alpha-silver aluminate by r2SCAN+rVV10 => median of the optical transition energies 5.335 eV
Mg2FeCu7In2 (space group Pm), far pair by r2SCAN+rVV10 (remark: doubtful: it includes the strain energy of another functional's geometry) => pair interaction energy (negative = attractive) 0.069 eV
HfTiGa₂ (space group P4/mmm, #123) by r²SCAN => lattice constant a 4.088 Å, length of lattice vector c 4.020 Å
MgNiSi₃ (space group C2/m, #12), iron atom occupying a nickel lattice site (Fe_Ni), site fraction 1/10 by rMS-RPBEl (remark: doubtful: it includes the strain energy of another functional's geometry) => ΔE_sub 0.42 eV
B4P2AsSb (space group R3m) by HSE => calculated VBM–CBM gap 0.94 eV
Ag₂HfCl₆, lead atom occupying a silver lattice site (Pb_Ag) in a sheet, site fraction 1/8 by HISS (remark: doubtful) => calculated largest eigenvalue gap in the neighborhood of the Fermi level 4.485 eV, cell spin magnetic moment 1 Bohr magnetons
Ga4Al2P3Sb3 (space group P3m1), neutral Ga-on-Al antisite (next to 3 P and 1 Sb), 36-atom cell by B3LYP => calculated largest eigenvalue gap in the neighborhood of the Fermi level 0.499 eV, calculated gap between the highest occupied and lowest unoccupied levels 0.499 eV
Rb₂RuCl₅Br (100) surface (space group I4mm, #107), 10.6 Å thick film by GGA-PBEsol => surface energy 0.11 J m⁻²
Sn3AsTe2, (110) film, about 12 Å thick (on the ordered crystal's own axes), with Hf for the outermost Sn by GGA-PBEsol => nearest-neighbor distance averaged over all atoms 2.783 Å, out-of-plane distance between the outermost atoms 10.10 Å, nearest-neighbour distance from a substitution site to the rest of the slab 2.707 Å
Sn2SiTe2SeS (space group Cm) by GGA-PBEsol => formation energy per atom -0.22 eV atom⁻¹
SrGa₂B₂O₇ (space group R32, #155), germanium atom occupying a boron lattice site (Ge_B), site fraction 1/8 by optPBE-vdW => cell spin magnetic moment 1 Bohr magnetons, highest spin moment of any atom 0.311 Bohr magnetons
Y₁₀CdAg (space group I4/mmm, #139) by r²SCAN => formation energy per atom -0.08 eV atom⁻¹